Compound; Space group; Case; Method; Remark; Result
BaTiO3 (perovskite, 8 f.u. cell, 4 Pb in place of Ba); -; one special quasirandom structure relaxed to zero stress, space group P42mc, pseudocubic a ≤ b ≤ c; PBEsol on r2SCAN+rVV10 geometries; not checked against measurements; "average Born effective charge of Ba along the a axis 2.85 e; average Born effective charge of Ba along the b axis 2.85 e; average c-axis Born charge of barium 2.92 e; average Born effective charge of Pb along the a axis 3.57 e; average Born effective charge of Pb along the b axis 3.57 e; average c-axis Born charge of lead 3.55 e"
α-cristobalite SiO2(101) (Si-H density 4.9 nm⁻²); -; "O atom (in C5H9O2; bonded to C, and to Si of the surface; accepting an H bond from O) of reacted acetylacetone (enol) (turned into C5H9O2 (with H from the slab, on Si)), adsorbed at a surface density of 0.61 × 10¹⁴ per cm²"; r2SCAN ΔSCF on r2SCAN+rVV10 geometries; "its lab check passed, but had no case like this; other products may be lower"; "BE(O 1s) relative to E_vac of the surface prior to adsorption (single-line experimental calibration) 537.55 eV; O 1s CLS relative to the substrate component -0.18 eV; initial-state contribution to the O 1s core-level shift relative to the substrate peak 0.10 eV; core-hole screening contribution to the O 1s BE shift relative to the substrate signal -0.28 eV"
4H-carborundum; P63mc; pair made of a vanadium atom occupying a silicon lattice site and hydrogen in an interstitial position, at a cubic (k) Si lattice site, total spin moment 1 μB in the +1 charge state and 2 μB in the 0 charge state; DD-r2SCAN; -; "(+1/0) defect level above the top of the valence band 1.33 eV; (+1/0) defect level below the bottom of the conduction band 2.17 eV"
adsorbate-free Mo(110); -; band of the wag of H bonded to Mo and Si (one mode per cell) at the reacting site after the step SiH4 → SiH3* + H*, cell area 1.1 nm²; r2SCAN+rVV10; "not checked against measurements; the product may have lower forms"; integrated IR absorption intensity per cell, polarised along the surface normal 0.0 km/mol
layered hexagonal phase of ZnO with a beryllium cation fraction of 8.33%, constrained to stay flat; -; epitaxially strained to the (0001) plane of the wurtzite phase at +1% biaxial strain, single Zn44Be4O48 SQS; LDA; not checked against measurements; "a lattice parameter 3.173 angstrom; unit-cell edge c 4.795 angstrom"
β-Si3N4(0001) with 6.0 NH2 and 6.0 NH per nm²; -; band of the antisymmetric N-H stretch of weakly hydrogen-bonded NH2 bonded to Si (one mode per cell) at the reacting site after the step N-HfCl3* + N2H4 → N-HfCl2(NHNH2)* + HCl (earlier: HfCl4 binds at N-H and loses Cl as HCl), 1.5 nm² cell; r2SCAN+rVV10; "not checked against measurements; the product may have lower forms"; integrated IR absorption intensity per cell, polarised along the surface normal 5.4 km/mol
amorphous In-Zn oxide (In:Zn = 5:1); -; "Zn atom (bonded to 5 O; 2.66 Å from the defect) at interstitial H (charge +1; as a hydroxyl; nearest metals Zn at 2.4 Å, In at 2.6 Å, Zn at 2.7 Å, In at 2.7 Å and In at 2.8 Å)"; HSE06 on r2SCAN geometries; "such values missed their lab check; a learned potential made the glass"; ⁶⁷Zn quadrupolar coupling constant C_Q -13.5 MHz
alpha-Al2O3; R-3c; Zn on Al's site next to interstitial H, charge +1, spin 1/2, about C1 symmetry, nucleus: Zn with 4 O at 1.83 to 2.23 Å and 1 H at 2.03 Å, part of the defect, 2.59 Å from the atom with the most spin; PBEsol on HSE06 geometries; -; "⁶⁷Zn quadrupolar coupling constant C_Q 43.8 MHz; N↑ − N↓ in the atom's Voronoi cell 0.027 electrons"
the gas-phase protolysis IrF5I + HI → IrF4I2 + HF; -; -; transition-state theory with Eckart tunneling on ωB97M-V//ωB97X-D3(BJ); "this method missed its lab check on rates; overstated, as the saddle lies below the reactants; another path may be far faster; strong spin-orbit coupling is left out"; "log₁₀ reaction probability per collision (100 °C, high-pressure limit) -2.1; log₁₀ reaction probability per collision (200 °C, high-pressure limit) -2.4; log₁₀ reaction probability per collision (300 °C, high-pressure limit) -2.5; log₁₀ reaction probability per collision (400 °C, high-pressure limit) -2.6"
initially unpassivated gold (111) surface with fluorine adsorbed to an areal density of 20.6 atoms/nm²; -; removal of one surface atom as AuF(g), 0.87 nm² surface cell; RPBE//r2SCAN+rVV10; "not checked against measurements; a rebuilt layer, which a real surface needn't reach; an upper bound"; minimum removal energy over the sites sampled, any ligands coming from the surface 2.36 eV
monoclinic zirconium(IV) oxide; -; Rh_Zr defect, charge 0, spin 1/2, about C1 symmetry, nucleus: O with 1 Rh at 2.08 Å and 3 Zr at 2.18 to 2.30 Å, 2.08 Å from the atom with the most spin; r2SCAN on HSE06 geometries; in a test radical the isotropic part was over 25% off the all-electron value; "isotropic hyperfine interaction with the oxygen-17 nucleus -8.44 MHz; ¹⁷O anisotropic hfi parameter (A∥ − a)/2 -7.04 MHz"
Si (elemental silicon); -; (Au_Si + Mn_i) complex, M_tot = 3 μ_B at q = +1, M_tot = 4 μ_B at q = 0; r²SCAN; "may be a broken-symmetry spin state; such values missed their lab check"; "Franck–Condon relaxation energy in charge state +1 after a vertical transition from charge state 0 0.07 eV; Huang–Rhys factor S for relaxation in charge state +1 from the geometry of charge state 0 4.2; energy of the effective phonon mode at charge +1, 1D configuration coordinate for the +1/0 transition 18 meV; Franck–Condon relaxation energy in charge state 0 after a vertical transition from charge state +1 0.06 eV; Huang–Rhys factor S for relaxation in charge state 0 from the geometry of charge state +1 3.4; energy of the effective phonon mode at charge 0, 1D configuration coordinate for the +1/0 transition 17 meV"